{"compound": "BaZnTiSe4", "space_group": "P4/nbm", "system": "(100) surface, 4.1 Å slab", "method": "HSE", "mean nearest-neighbour distance [Å]": 2.542, "distance between the top and bottom atomic planes of the slab [Å]": 2.503, "shortest nearest-neighbor distance [Å]": 2.397}